Simulation summary

| formula | case | method | remark | principal ²⁹Si hyperfine value (smallest in size) [MHz] | principal ²⁹Si hyperfine value (middle in size) [MHz] | principal ²⁹Si hyperfine value (largest in size) [MHz] |
|---|---|---|---|---|---|---|
| 4H-carborundum | complex of S on the C site and Mg on the Si site, 4H polytype, charge +1, spin 1/2, on the quasi-cubic site of C and the quasi-cubic site of Si, about C1 symmetry, nucleus: Si with 4 C at 1.87 to 1.91 Å, 1.87 Å from the atom with the most spin | HSE06 | the isotropic part lacks core polarization | 24.6 | 25.2 | 26.0 |